Within DFT (LDA), C2SiTi (P3m1) (+1% uniaxial strain along [0001]) (remark: doubtful) is found to have a mean electron effective mass of 0.24 m_e.

hcp hafnium was studied in rSCAN, where its density of states within about 0.2 eV of the Fermi level equals 0.649 states/eV per atom and its mean Fermi velocity equals 4.652 10⁵ m/s.